According to r²SCAN on HSE06 geometries, a Mo interstitial defect in 4H-silicon carbide (4H polytype, charge +1, spin 1/2, about C3v symmetry, nucleus: Si with 4 C at 1.83 to 1.88 Å, 3.99 Å from the atom with the most spin, mean of 3 alike) has a Voronoi atomic spin population ρ of 0.005 electrons.
At the r²SCAN on HSE06 geometries level, a Mg substitutional on Ge in quartz-type germania (charge +2, spin 2, about C1 symmetry, nucleus: O with 2 Ge at 1.75 to 1.76 Å, 5.56 Å from the atom with the most spin) (remark: a lower, rearranged state exists; the ground state is unsure; in a test radical the isotropic part was over 25% off the all-electron value) shows an isotropic hyperfine interaction with the oxygen-17 nucleus of -5.04 MHz and a ¹⁷O dipolar hyperfine coupling T (A∥ = a_iso + 2T) of -1.80 MHz.
At the optB88-vdW//rev-vdW-DF2 level, the reaction Rh(EtCp)(cod)* + O* → Rh(cod)* + cyclo[C(CH2CH3)CH(O)CHCHCH]* on Rh(100) (cod: 1,5-cyclooctadiene) (remark: the same calculation in rev-vdW-DF2 missed its lab check; an adsorbed state has a lower form, perhaps behind a barrier; only an estimate, as no saddle converged) shows a ΔE‡ from the separately adsorbed reactants of 0.71 eV.
According to HSE06-D3(BJ)//r²SCAN+rVV10, the reaction O-InMe2* + H2O → O-InMe(OH)* + CH4 (co-reactant's ligand exchange; following O-H* + InMe3 → O-InMe2* + CH4; the grafted In is bonded to one O and one OH of the surface) on hydroxylated monoclinic HfO2(-111), with 2.3 terminal OH and 2.3 bridging OH per nm² (1.31 nm² cell) (remark: not checked against measurements) has a reactant adsorption energy (negative if bound) of -1.31 eV, an E_rxn (non-interacting reactants to non-interacting products) of -1.48 eV, a reaction energy ΔE_r before product desorption, referenced to the separated reactants of -1.79 eV and a desorption energy E_des of the gaseous product of 0.31 eV.
At the LDA + Kubo-Greenwood on PBEsol geometries level, randomly placed Hf atoms on Si sites in NiSi (Pnma) (12.0 per 100 lattice sites, or 24% of the Si sites, atoms at rest, averaged over directions) (remark: the lattice partly rebuilt itself on relaxing; a cell changed shape, which a film might not allow; not fully relaxed) shows a ρ_res of 198 μΩ-cm and a residual resistivity per unit defect concentration of 17 μΩ cm per % of sites.
At the PBE0-D3(BJ)//ωB97X-D3(BJ) level, the gas-phase reaction Mo(MeCp)(CO)2(NO) + SiH(OSiH3)3 → MoH(CO)2(NO) + Si(OSiH3)3(cyclo[C(CH3)CHCHCHCH]) (second reactant: a molecular model of a hydride; surface modeled: silica) (remark: not checked against measurements) shows a heat of reaction ΔH at 298 K of 292.0 kJ mol⁻¹.
According to r2SCAN, a Zn atom (bonded to 4 O; to 6 O without the defect; 2.75 Å from the defect) at an O vacancy holding one H (charge +1; as H on metal; the missing O was bonded to 3 Ga and 1 Zn; nearest metals Ga at 1.7 Å, Ga at 2.1 Å, Ga at 2.3 Å, Zn at 2.8 Å and Ga at 3.5 Å) in amorphous gallium zinc oxide with an atomic Ga:Zn ratio of 5:1 (remark: such values missed their lab check; a learned potential made the glass) has a nuclear quadrupole coupling constant C_Q of ⁶⁷Zn of 28.1 MHz and an asymmetry parameter η of the electric field gradient tensor of 0.48.
According to r2SCAN, Co diffusion along the coincidence interface between Ru (0001) and the N-terminated (111) face of TiN (16:13 coincidence cell, rotation angle 13.9°, TiN strained by 0.3% and 0.3%) (remark: this method missed its lab check; an idealized interface) has an activation energy Q for diffusion parallel to [2-1-10], incl. any defect formation of 2.97 eV, an activation energy Q for diffusion parallel to [01-10], incl. any defect formation of 2.97 eV, an activation energy difference relative to bulk diffusion, along the easiest direction of -1.83 eV and an effective boundary activation energy with segregation, Q_gb + E_seg, minus the bulk activation energy (lowest-Q direction) of -2.41 eV.
At the r²SCAN+rVV10 level, the etch step (*O)3SiF + HF(g) + HF(g) → (*O)2SiF2 + *OH + HF(g) (HF breaking the Si-O back bond, with a second HF as the proton's relay) on α-quartz SiO2(10-10) with 7.6 vicinal silanols per nm² (1.31 nm² cell) (remark: not checked against measurements; the reference surface relaxed to a lower form) shows a co-adsorption energy of the two reactant molecules (negative if bound) of -1.36 eV, an E_rxn (non-interacting products minus non-interacting reactants) of 0.00 eV, an E(separated products) − E(separated reactants) at the best site found of -0.42 eV and a reaction energy before product desorption (relative to isolated reactants) of -0.35 eV.
According to rev-vdW-DF2, *Ir(CH2CHCH2)(CO)3 → *Ir(CH2CHCH)(CO)3 + *H on NH*-precovered Ir(111), 5.6 NH* nm⁻² (surface cell area 1.61 nm²) (remark: this method missed its lab check on clean surfaces' barriers; the layer has a lower arrangement that the search missed; the barrier may be far too high, as the path may not begin at the reactant's lowest pose; the layer rearranges into a higher form than its reference, and a lower one may exist; the search may have missed a lower arrangement of the layer; the clean surface was searched harder than the layer) has a ΔE_a,app (covered − clean), with gas-phase reference states of 1.16 eV.
At the DD-PBE0 on HSE06 geometries level, a complex of a Zr substitutional on Ga and a Li substitutional on Ga in monoclinic gallium(III) oxide (charge 0, spin 1/2, on the Ga site with 4 O at a mean 1.84 Å and the Ga site with 6 O at a mean 2.00 Å, about C1 symmetry, nucleus: Ga with 6 O at 1.92 to 2.07 Å, 2.0 Å from the atom with the most spin) shows a Voronoi atomic spin population ρ of -0.006 electrons.
According to r²SCAN+rVV10, (1,3-cyclohexadiene)(methylcyclopentadienyl)iridium adsorbed on bare Cu(111) (associative (non-dissociative) adsorption at 0.67 nm⁻²) (remark: this method missed its lab check; partly dissociated, with a bond stretched by over 18%) has an adsorption energy (negative if bound) of -1.25 eV.
At the r²SCAN with HSE06 band edges level, a Pt substitutional on Dy in cubic dysprosia (Wyckoff position 24d, coordinated by 6 O at an average distance of 2.28 Å) (remark: spin-orbit coupling matters here, and is left out; less sure for a partly filled d or f shell; the host's gap may be too narrow) shows an E(2+/+) - E_VBM of 1.20 eV, an E_CBM - E(2+/+) of 4.25 eV, an E(-/3-) - E_VBM of 3.78 eV and an E_CBM - E(-/3-) of 1.67 eV.
According to G0W0@ωB97X-D3(BJ)//ωB97X-D3(BJ), gaseous YCl3(C2H4) (name: trichloro(ethylene)yttrium) (remark: not checked against measurements) has an ionisation energy of occupied level 1, counted from the highest, degenerate levels grouped of 11.4 eV, an ionisation energy of occupied level 2, counted from the highest, degenerate levels grouped of 11.6 eV, an ionisation energy of occupied level 3, counted from the highest, degenerate levels grouped of 12.2 eV, an ionisation energy of occupied level 4, counted from the highest, degenerate levels grouped of 12.5 eV, an ionisation energy of occupied level 5, counted from the highest, degenerate levels grouped of 13.0 eV and an ionisation energy of occupied level 6, counted from the highest, degenerate levels grouped of 14.9 eV.
According to r²SCAN+rVV10, the etch step (*Ge)GeCl3 + HF(g) + H2O(g) → *GeH + GeCl3F(g) + H2O(g) (HF breaking the last Ge-Ge back bond, with H2O as the proton's relay) on H-Ge(111) surface with each top Ge atom singly terminated (1.25 nm² surface cell) has a ν_imag(TS) (lower bound) of 976 1/cm.
According to r²SCAN-D4//ωB97X-D3(BJ), the homogeneous gas reaction in which IrF6 and In(CH3)3 swap ligands to yield Ir(CH3)F5 and In(CH3)2F (remark: not checked against measurements; strong spin-orbit coupling is left out) has a heat of reaction ΔH at 298 K of -109.6 kJ mol⁻¹.
According to r2SCAN, He at a vacancy trap on the N sublattice of Ta2N (ditantalum nitride) (P-31m, #162) (ground-state N site, CN of He = 3 Ta, including the cost of creating the vacancy, He from the gas phase, removed N to its elemental standard state) (remark: not checked against measurements) has a solution energy E_sol excluding zero-point energy of 6.93 eV and a dissolution energy including zero-point vibrational energy of 7.03 eV.
According to r²SCAN+rVV10, one Kr atom in amorphous SnO2 (at one cell's bottleneck, in a ring of 6 Sn and 6 O atoms, centred 1.59 Å from the nearest atom of the undisturbed glass, closest contact Kr to O 2.48 Å) (remark: a learned potential made the glass; bonds of the glass change; a lower path may be missing) has a hop length of 3.0 Å, a largest net host-atom displacement for the hop across the barrier of 1.6 Å, a saddle-point energy of that single hop relative to its higher-energy endpoint (lower-precision settings) of 0.62 eV and a ΔE‡ for that one hop from the deeper to the shallower site (coarser settings) of 2.98 eV.
According to r²SCAN+rVV10, the reaction Al* + 3 F* + 3 HNMe2(g) → Al vacancy + Al(NMe2)3(g) + 3 HF(g) at a top Al atom (originally bonded to 6 F) on 6-coordinate surface site on α-AlF3(01-12) (1.92 nm² surface cell) (remark: this method missed its lab check on which materials etch) has an overall energy of reaction per atom etched of 8.94 eV.
According to ωB97M-V/SMD//B3LYP-D4, the intermediate in the aqueous cleavage of the Sn-O bond of Sn(OH)F2-OSn(OH)3 (a cluster model of SnO2) by HCl (3 further explicit waters, etchant at 1 mol/L, its parts already together, a path on which the metal first binds the new group; at this point: with the bond whole and a new group other than water on the metal) has a WBI(Sn–O_leaving) of 0.41, an IAO net charge q(Sn) of the central atom of 1.92 e, an intrinsic atomic orbital (IAO) charge of the departing oxygen of -0.85 e and a Sn–Cl Wiberg index for the newly created bond of 0.69.
At the HSE06 level, a complex of a S substitutional on N and a Fe substitutional on Ga in GaN (gallium nitride) (lowest-energy configuration for each charge state) (remark: not checked against measurements) shows a (+1/0) charge transition level above the VBM at -1.5% hydrostatic volume change of 1.892 eV, a (+1/0) charge transition level above the VBM at +1.5% hydrostatic volume change of 1.863 eV, a (+1/0) charge transition level above the VBM at -2% biaxial strain in the (001) plane of 1.834 eV, a (+1/0) charge transition level above the VBM at +2% biaxial strain in the (001) plane of 1.765 eV, a (+1/0) charge transition level above the VBM at -1% strain under uniaxial stress along [100], most favorable defect orientation of 1.829 eV and a (+1/0) charge transition level above the VBM at +1% strain under uniaxial stress along [100], most favorable defect orientation of 1.839 eV.
According to LAK with a full core hole on r²SCAN geometries, an O atom (neighbours Ga at 1.86 Å (which has 4 O), Ga at 1.90 Å (5 O), In at 2.10 Å (6 O)) in amorphous In-Ga oxide (In:Ga = 1:1) (defect-free, quenched sample 7, 1 eV broadening, energy scale calibrated to ZnO's measured peak) (remark: such values missed their lab check; a learned potential made the glass) has an E_onset (O K-edge, σ = 0.25 Mb) of 532.50 eV, a centre of gravity of the oxygen K-edge X-ray absorption spectrum over 528–548 eV of 538.97 eV, an oxygen K-edge absorption peak energy (1st of 2 peaks) of 534.3 eV and an energy position of oxygen K-edge XANES peak 2 of 2 of 538.6 eV.
According to ωB97M-V/SMD//B3LYP-D4, the first intermediate in the aqueous cleavage of the Si-C bond of SiF3-C2H5 (a cluster model of a low-k film, as made or after a plasma) by HF2⁻ (3 further explicit waters, etchant at 1 mol/L, associative path; at this point: adduct) has a WBI(Si–C_leaving) of 0.77, an IAO net charge q(Si) of the central atom of 1.95 e and an intrinsic atomic orbital (IAO) charge of the departing carbon of -0.74 e.
According to HSE06, a Pd substitutional on Al in AlN (aluminum nitride) (charge +2, spin 1/2, about Cs symmetry, nucleus: N with 3 Al at 1.94 to 1.96 Å and 1 Pd at 1.96 Å, 1.96 Å from the atom with the most spin) has an a_iso(¹⁴N) of 1.22 MHz, an axial part b of the ¹⁴N hyperfine interaction (A∥ = a_iso + 2b) of 3.35 MHz, a C_Q(¹⁴N) of 6.13 MHz, a η_Q of 0.06, a Voronoi atomic spin population ρ of 0.042 electrons and a PAW-sphere s spin population of the atom of 0.001 electrons.
At the r²SCAN+rVV10 level, one Se atom on free-standing graphene with a single C vacancy whose 3 rim atoms are replaced by N (at the transition state for passing through) (remark: bonds of the sheet break open) shows a d_⊥ from the sheet midplane of 0.07 Å, a Bader charge on Se of 0.89 e, a magnetic moment of Se inside the projector-augmented-wave sphere of 0.00 μ_B, a nearest-neighbor distance from guest Se to sheet C of 1.86 Å, a nearest-neighbor distance from guest Se to sheet N of 1.92 Å and a displacement of the most displaced sheet atom of 2.27 Å.
At the HISS level, interstitial O in bixbyite yttria (net magnetization 0 μB (q = +2), 1 μB (q = +1)) (remark: such values missed their lab check) shows a classical (Franck-Condon) emission energy for radiative electron capture at charge +2 of 0.50 eV.
According to LDA, zinc-blende Al0.75Sc0.25N co-doped with 2.08% Hf on the cation sublattice and 2.08% C on the anion sublattice (fully relaxed Al35Sc12HfCN47 supercell, one special quasi-random structure) (remark: not checked against measurements) has a relative energy with respect to the wurtzite phase of 103.2 meV per formula unit.
According to r2SCAN, interstitial hydrogen in amorphous indium magnesium oxide (In:Mg = 5:1) (realization no. 1 of the 145-atom cell) (remark: a learned potential made the glass; the activation energy is too high, to judge by measurements on In-Ga-Zn oxides) has a long-range E_m from the lowest-energy site in the +1 charge state of 1.39 eV.
At the r²SCAN+rVV10 level, the etch step (*Si)(*SiH)2Si(OCH3) + HF(g) → (*Si)(*SiH)SiF(OCH3) + *SiH2 (HF breaking the Si-Si chain bond) on H-Si(110) surface with each top Si atom singly terminated (1.25 nm² surface cell) (remark: not checked against measurements) shows a reactant adsorption energy (negative if bound) of -0.38 eV and a ΔE (separated reactants → product) of -0.29 eV.
According to r²SCAN molecular dynamics, one impact of a neutral 25 eV Ar atom on bare TiN(100) (incident along the normal, aimed at a point 0.1 Å from the highest Ti atom, on a line that passes 0.10 Å from Ti 0.2 Å below the top and 0.10 Å from N 2.2 Å below the top, slab at 0 K) (remark: not checked against measurements; one trajectory, not a mean) has a final kinetic energy of the scattered Ar atom of 3.14 eV, an energy ratio E_1/E_0 of the scattered Ar projectile of 12.6 %, an outgoing angle of the reflected argon atom with respect to the surface normal of 6 ° and a deflection angle of the reflected Ar from its incoming direction of 174 °.
At the HSE06 level, a Pd substitutional on Si in beta-silicon nitride (P63/m, #176) (net charge -2, S = 1 spin state, roughly Cs-symmetric) shows a summed spin population Σρ(N) of 0.66 electrons, a summed spin population Σρ(Pd) of 1.26 electrons and a summed spin population Σρ(Si) of 0.08 electrons.
According to TASK, an interface-adjacent H interstitial in the Al2O3/Al0.25Ga0.75N(0001) heterostructure (depth 4.8 Å in amorphous Al2O3 from interface 1 (Ga-polar (0001) Al0.25Ga0.75N/a-Al2O3), q = +1: bonded to 1 O, q = -1: bonded to 1 Al) (remark: one site in one model; one charge is only metastable; the H stays a proton, with its electrons on the stack's own atoms; the same calculation in HSE06 missed its lab check) has a +1/0 CTL relative to the Al0.25Ga0.75N VBM of 4.47 eV.